compound; space group; method; DOS within ~0.2 eV of EF [states/eV per atom]; spin polarisation in the vicinity of the Fermi level [%]; maximum atom-resolved spin moment [Bohr magnetons]
Ga3Co2Mn; P4/mmm; LDA; 0.452; -16.26; 2.932